First-principles data

When Ar_i diffusion in CuAl2 (copper dialuminide) (I4/mcm, No. 140) is calculated with r2SCAN+rVV10 on rescaled r2SCAN geometries (remark: not checked against measurements; the small cell strains the interstitial, raising its energy; the small cell strains the saddle, raising its energy), the diffusion barrier along [001] without ZPE correction is 0.26 eV and the activation energy for migration parallel to [001] including r2SCAN zero-point energy is 0.25 eV.
We ran PBEsol on rescaled r2SCAN geometries on B migration by the interstitial mechanism in WSi2 (I4/mmm) (remark: not checked against measurements) and found that its diffusion barrier along [001] without ZPE correction is 1.77 eV and its activation energy for migration parallel to [001] including r2SCAN zero-point energy is 1.74 eV.
We ran r2SCAN on H_i diffusion in Os (osmium) (P63/mmc, No. 194) (remark: this method missed its lab check on activation energies) and found that its diffusion barrier along [001] without ZPE correction is 0.42 eV and its ZPE-corrected diffusion barrier along [001] is 0.49 eV.
We ran r2SCAN on F migration by the interstitial mechanism in Pd2Si (P-62m) (remark: not checked against measurements) and found that its diffusion barrier along [001] without ZPE correction is 1.36 eV and its ZPE-corrected diffusion barrier along [001] is 1.36 eV.